Within rev-vdW-DF2, the reaction SiBrCl3* → SiBrCl2* + Cl* on Si-terminated Mo5Si3(110) is found to have a Cl-Si distance in the transition state (breaking bond) of 2.23 Å, a magnitude of the transition state's imaginary frequency (rigid slab) of 77 cm-1, a net Bader charge on the adsorbate in the transition state of -0.28 e and a zero-point correction to the forward barrier of -0.02 eV.